First-principles data

## K₂PdF₃Cl (Amm2, #38)
r²SCAN results
unit-cell parameter a: 3.589 Å
cell parameter along the b axis: 9.654 Å
lattice parameter c: 7.981 Å

## vanadium (Im-3m, #229)
r²SCAN results
unit-cell parameter a: 2.983 Å
density ρ: 6.372 g/cm³
mean nearest-neighbour distance: 2.584 Å
shortest interatomic distance: 2.584 Å
measured: a = 3.03 Å (bcc), density = 6110 kg/m³ (cubic, 298 K)

## SnGeSi₂O₈ (P2, #3), Fe-for-Sn substitution, 1 out of 4
HSE06 results
unit-cell parameter a: 4.290 Å
cell parameter along the b axis: 5.254 Å
lattice parameter c: 4.713 Å
doped-site bond distance d_avg, averaged over the 6 nearest neighbours: 1.919 Å
lattice volume change on a per-atom basis: -1.373 %

## In₆GaTe₄Se₃ (Cm, #8), Cl-for-Se substitution (site 3 of 3), 1 out of 9
PBEsol results
unit-cell parameter a: 7.358 Å
cell parameter along the b axis: 4.263 Å
lattice parameter c: 24.04 Å
doped-site bond distance d_avg, averaged over the 6 nearest neighbours: 3.017 Å
lattice volume change on a per-atom basis: 0.858 %

## Ga2Te5 (C2/m)
HSE06+D3 results
unit-cell parameter a: 13.58 Å
cell parameter along the b axis: 4.151 Å
lattice parameter c: 10.06 Å
density ρ: 5.664 g/cm³
mean nearest-neighbour distance: 2.658 Å
angle β between the conventional lattice vectors a and c: 126.5 °
measured: Ga2Te5 (tetragonal, I4/m): density = 5.85 g/cm³

## Zr₂Cr₃Si (P6₃/mmc, #194)
r²SCAN results
unit-cell parameter a: 4.964 Å
lattice parameter c: 8.374 Å

## Rb4K2Fe2O5 (Cm)
r²SCAN results
unit-cell parameter a: 6.979 Å
cell parameter along the b axis: 11.56 Å
lattice parameter c: 6.897 Å

## Sn₄GeS₄Se (Cm, #8), Sb-for-Sn substitution (site 1 of 4), 1 out of 12
PBEsol results
unit-cell parameter a: 6.930 Å
cell parameter along the b axis: 3.952 Å
lattice parameter c: 17.02 Å
doped-site bond distance d_avg, averaged over the 6 nearest neighbours: 2.853 Å
lattice volume change on a per-atom basis: -0.824 %

## Ca₃CePd₄ (P4/mmm, #123)
PBEsol results
unit-cell parameter a: 3.480 Å
lattice parameter c: 14.04 Å
density ρ: 6.700 g/cm³
mean nearest-neighbour distance: 2.988 Å
average distance from Ce to its 8 nearest neighbors: 2.963 Å

## Bi₂Sb₂SeTe₅ (C2/m, #12), Mn-for-Bi substitution, 1 out of 6
r2SCAN+D3(BJ) results
unit-cell parameter a: 7.372 Å
cell parameter along the b axis: 4.252 Å
lattice parameter c: 20.54 Å
doped-site bond distance d_avg, averaged over the 6 nearest neighbours: 2.816 Å
lattice volume change on a per-atom basis: -2.812 %

## MgYPd₅P₂ (P4/mmm, #123)
r²SCAN results
unit-cell parameter a: 4.086 Å
lattice parameter c: 8.514 Å

## tantalum diselenide (C2/m, #12)
rVV10 results
unit-cell parameter a: 6.114 Å
cell parameter along the b axis: 3.526 Å
lattice parameter c: 12.97 Å
density ρ: 8.163 g/cm³
mean nearest-neighbour distance: 2.632 Å
average distance from Se to its 3 nearest neighbors: 2.633 Å
measured: TaSe2 (2H, P63/mmc): density = 8.66 g/cm³

## La₂Cu₂GeSn (P-6m2, #187), Ga-for-Ge substitution, 1 out of 4
r²SCAN results
unit-cell parameter a: 4.432 Å
lattice parameter c: 8.373 Å
doped-site bond distance d_avg, averaged over the 3 nearest neighbours: 2.548 Å
lattice volume change on a per-atom basis: 0.426 %

## hexagonal uranium sesquinitride, Hf-for-U substitution, 1 out of 12
PBEsol results
unit-cell parameter a: 3.645 Å
lattice parameter c: 5.649 Å
doped-site bond distance d_avg, averaged over the 7 nearest neighbours: 2.315 Å
lattice volume change on a per-atom basis: -1.130 %

## KIrSe₂ (R-3m, #166)
r²SCAN results
unit-cell parameter a: 3.875 Å
lattice parameter c: 21.10 Å
density ρ: 7.065 g/cm³
mean nearest-neighbour distance: 2.708 Å
shortest interatomic distance: 2.535 Å

## Pd5InGe (P4/mmm)
r²SCAN results
unit-cell parameter a: 4.021 Å
lattice parameter c: 6.975 Å

## La₁₄YAl (P4/mmm, #123)
r²SCAN results
unit-cell parameter a: 7.356 Å
lattice parameter c: 10.34 Å

## YAu2Al3 (P6/mmm), Zn substituting for Al, 1 in 18
r²SCAN results
unit-cell parameter a: 5.487 Å
lattice parameter c: 4.260 Å
doped-site bond distance d_avg, averaged over the 8 nearest neighbours: 2.683 Å
lattice volume change on a per-atom basis: -0.310 %

## SnSi7C2Ge6 (Imm2)
r²SCAN results
unit-cell parameter a: 7.536 Å
cell parameter along the b axis: 7.585 Å
lattice parameter c: 10.65 Å

## Y2Sc3InN6 (C2), C substituting for N (site 1 of 3), 1 in 18
r²SCAN results
unit-cell parameter a: 5.741 Å
cell parameter along the b axis: 9.918 Å
lattice parameter c: 5.712 Å
doped-site bond distance d_avg, averaged over the 6 nearest neighbours: 2.353 Å
lattice volume change on a per-atom basis: 0.674 %

## Sr2CaLaIr (P4/mmm), Mn substituting for Ir, 1 in 6
r²SCAN results
unit-cell parameter a: 6.107 Å
lattice parameter c: 5.542 Å
doped-site bond distance d_avg, averaged over the 6 nearest neighbours: 3.074 Å
lattice volume change on a per-atom basis: 2.054 %

## Mg₂ZnS₃ (Cc, #9)
HSE06 results
unit-cell parameter a: 6.837 Å
cell parameter along the b axis: 11.86 Å
lattice parameter c: 6.830 Å

## silver aluminate (Pna2₁, #33), Ta-for-Al substitution, 1 out of 8
r²SCAN results
unit-cell parameter a: 5.393 Å
cell parameter along the b axis: 6.862 Å
lattice parameter c: 5.722 Å
doped-site bond distance d_avg, averaged over the 4 nearest neighbours: 1.892 Å
lattice volume change on a per-atom basis: 3.955 %

## In₃Ga₄AsSb₆ (P1, #1)
r²SCAN results
unit-cell parameter a: 4.418 Å
cell parameter along the b axis: 7.642 Å
lattice parameter c: 13.28 Å

## W₃MoSe₃Te₅ (P3m1, #156), Sb-for-W substitution (next to 6 Se), 1 out of 9
r2SCAN+rVV10 results
unit-cell parameter a: 3.512 Å
lattice parameter c: 27.39 Å
doped-site bond distance d_avg, averaged over the 6 nearest neighbours: 2.780 Å
lattice volume change on a per-atom basis: 2.984 %

## SrAuAs (P6₃/mmc, #194), Ge-for-As substitution, 1 out of 8
r²SCAN results
unit-cell parameter a: 4.466 Å
lattice parameter c: 8.646 Å
doped-site bond distance d_avg, averaged over the 3 nearest neighbours: 2.515 Å
lattice volume change on a per-atom basis: 0.438 %

## potassium hexabromoosmate (C2/m, #12)
HSE06 results
unit-cell parameter a: 12.59 Å
cell parameter along the b axis: 7.575 Å
lattice parameter c: 7.720 Å
density ρ: 4.233 g/cm³
mean nearest-neighbour distance: 2.695 Å
angle β between the conventional lattice vectors a and c: 127.2 °

## Ti3TaC2 (P63/mmc)
r²SCAN results
unit-cell parameter a: 3.024 Å
lattice parameter c: 19.64 Å

## Ga₇N₂P₂As₃ (P1, #1), S-for-N substitution (site 2 of 2), 1 out of 4
r²SCAN results
unit-cell parameter a: 3.848 Å
cell parameter along the b axis: 6.519 Å
lattice parameter c: 11.20 Å
doped-site bond distance d_avg, averaged over the 4 nearest neighbours: 2.455 Å
lattice volume change on a per-atom basis: 4.736 %

## anticotunnite lithium sulfide
r²SCAN results
unit-cell parameter a: 6.291 Å
cell parameter along the b axis: 3.802 Å
lattice parameter c: 7.223 Å

## TaPO5 (P4/nmm), Ge substituting for P, 1 in 8
r²SCAN results
unit-cell parameter a: 6.497 Å
lattice parameter c: 3.991 Å
doped-site bond distance d_avg, averaged over the 4 nearest neighbours: 1.713 Å
lattice volume change on a per-atom basis: 1.221 %

## TiWPt₂Si₄ (P4/mmm, #123), Nb-for-Ti substitution, 1 out of 4
r²SCAN results
unit-cell parameter a: 4.143 Å
lattice parameter c: 6.543 Å
doped-site bond distance d_avg, averaged over the 14 nearest neighbours: 2.859 Å
lattice volume change on a per-atom basis: 0.407 %